Calculated properties

With DFT (r2SCAN), we obtain for Ga2CuIr2MnV2 in P-4m2, no. 115 an average QTAIM charge of V of 1.12 e, an average QTAIM charge of Mn of 0.41 e, an average QTAIM charge of Ir of -1.61 e, an average QTAIM charge of Cu of -0.08 e and an average QTAIM charge of Ga of 0.33 e. With r2SCAN+U, we obtain for Ti4CeLaNa2O12 in C2, no. 5 a hull distance of 14 meV per atom and a crystallographic density Dx of 5.12 g/cm^3. Calculations on C10H4Cl8N2Zn in P42nm, no. 102 with r2SCAN+rVV10 yield a n(Zn 3d) per atom summed over filled states of 10, a centre of gravity of the occupied Zn 3d states with respect to the top of the valence band of -4.68 eV, a n(C 2p) per atom summed over filled states of 2.5, a centre of gravity of the occupied C 2p states with respect to the top of the valence band of -5.22 eV, a n(N 2p) per atom summed over filled states of 3.6 and a centre of gravity of the occupied N 2p states with respect to the top of the valence band of -4.44 eV. Calculations on Cu5Ni4 in I4/mmm, no. 139 with DFT (r2SCAN) yield a nickel electric field gradient (Vzz) of 1.58 ×10²¹ V/m², a Ni quadrupolar asymmetry parameter ηQ of 0.06, a size of the Ni NMR quadrupolar coupling CQ of 6.21 MHz and a highest NQR transition frequency for Ni of 3.11 MHz. With r2SCAN+rVV10, we obtain for CoHo6Te2 in P-62m, no. 189 a Bader volume averaged over Ho sites of 21.2 Å3, a Bader volume averaged over Co sites of 28.3 Å3 and a Bader volume averaged over Te sites of 36.4 Å3. With DFT (r2SCAN), we obtain for MgNi2-type Fe2Hf a V/N of 14.5 Å³/atom. With DFT (r2SCAN), we obtain for Sn3GaPd12 in P4/mmm, no. 123 a n(Sn 5s) per atom summed over filled states of 1.4, an occupied Sn 5s band centre relative to EF of -7.48 eV, a n(Sn 5p) per atom summed over filled states of 2.4 and an occupied Sn 5p band centre relative to EF of -4.16 eV. With r2SCAN+U, we obtain for MnCuLa2O6 in C2/m, no. 12 a n(Mn 3d) per atom summed over filled states of 4.8, a centre of gravity of the occupied Mn 3d states with respect to the top of the valence band of -4.03 eV, a n(O 2p) per atom summed over filled states of 4.9 and a centre of gravity of the occupied O 2p states with respect to the top of the valence band of -2.65 eV.